Simulation summary

Within r2SCAN on r2SCAN+rVV10 geometries, intact adsorbed CF3 on clean RuAl(110) slab (θ = 1.00 nm⁻²) (remark: at best metastable, as a reacted form is lower) is found to have a work function Φ of the adsorbate/substrate system of 5.24 eV.